## threefold-coordinated In atom (two P neighbors, one O neighbor, one dangling bond) near the Al2O3/In-terminated InP(001) interface, 0.3 Å from interface 2 on the InP side, bottom cation-terminated InP(001) surface in contact with Al2O3
DFT-HSE06 results
remark: one site in one model; one charge is only metastable; this method failed its lab check on Si and SiC; includes rebonding
vertical CTL from q = -1 to q = 0 with respect to the InP VBM: 0.39 eV
E_relax after vertical transition (-1 → 0): 1.17 eV
ΔQ (0/-1): 19.6 amu^½ Å